H-covered Si(001)-2×1, reaction SnCl2(g) + H* → SnHCl2* (insertion in a surface bond) at a surface Ge atom next to Si, 2.36 nm² cell | RPBE//r²SCAN+rVV10 (remark: not checked against measurements) | energy change on reactant adsorption (adsorbed minus separated) 0.27 eV | ΔE from reactants at infinite separation to product 0.15 eV
α-cristobalite SiO2(101) with 4.9 Q3 silanols (single Si-OH) per nm², reaction O-SiH2(NEt2)* + N2O → O-SiH(NEt2)(OH)* + N2 (oxidant's insertion; following O-H* + SiH2(NEt2)2 → O-SiH2(NEt2)* + HNEt2; the grafted Si is bonded to one O of the surface), cell cross-section 1.63 nm² parallel to the surface | ωB97M-V//r²SCAN+rVV10 with a CCSD(T) cluster correction (remark: not checked against measurements) | energy of adsorption before reaction, with negative values for bound states -0.27 eV | ΔE_rxn from the separated reactants to the separated products -4.63 eV | E(adsorbed products) − E(separated reactants), before desorption -4.82 eV | desorption energy E_des (gaseous product) 0.19 eV
otherwise H-terminated Si(001)-(2×1), reaction SiF4(g) → SiF3* + F* (dissociative adsorption) at the two atoms of one dimer (bare Si and bare Si), calculated in a cell of 2.36 square nanometers | HSE06-D3(BJ)//r²SCAN+rVV10 with a ωB97M-V cluster correction (remark: not checked against measurements) | energy change on reactant adsorption (adsorbed minus separated) -0.29 eV | ΔE from reactants at infinite separation to product -2.03 eV
β-Si3N4(0001) with 6.0 NH2 and 6.0 NH per nm², etch step (*N)Si(OH)3 + HF(g) → *NH + SiF(OH)3(g) (HF breaking the last Si-N back bond; once the site has reacted with 2 H2O), 1.50 nm² cell | rev-vdW-DF2//r²SCAN+rVV10 (remark: not checked against measurements) | energy of adsorption before the reaction step (negative if bound) -0.92 eV | ΔE_rxn (separated reactants → separated products) -0.52 eV | energy of the adsorbed products relative to the separated reactants, before desorption -1.69 eV | desorption energy of the product molecule 1.18 eV
hydroxylated m-HfO2(001) (7.6 bridging OH nm⁻²), reaction O-H* + MoO2Cl2 → O-MoO2Cl* + HCl (first ligand exchange), cell cross-section 1.06 nm² parallel to the surface | rev-vdW-DF2//r²SCAN+rVV10 (remark: not checked against measurements) | energy of adsorption before reaction, with negative values for bound states -1.66 eV | ΔE_rxn from the separated reactants to the separated products -1.16 eV | E(adsorbed products) − E(separated reactants), before desorption -1.52 eV | desorption energy E_des (gaseous product) 0.36 eV
hydrogen-passivated germanium (111) surface, reaction SiCl4(g) + H* → SiCl3* + HCl(g) (exchange with a surface group; the two bonds swap partners) at a surface Ge atom, cell cross-section 1.25 nm² parallel to the surface | rev-vdW-DF2//r²SCAN+rVV10 (remark: not checked against measurements) | energy of adsorption before reaction, with negative values for bound states -0.23 eV | ΔE_rxn from the separated reactants to the separated products 0.28 eV | E(adsorbed products) − E(separated reactants), before desorption 0.09 eV | desorption energy E_des (gaseous product) 0.19 eV